DFT results

Formula	Symmetry	System	Theory	Calculated energy gap [eV]
Mg3CdZn3O7	No. 160	ε_biax = +2.4% in the (0001) plane	TASK	1.84
NbCu2	No. 139	-	optB88-vdW	0.00
LiFeBr2I2	No. 5	ε_biax = -1.5% in the (001) plane	HSEsol	2.60
Ti2ZrMoS8	No. 10	uniaxial strain ∥ [100]: -1.5%	HSE12	0.00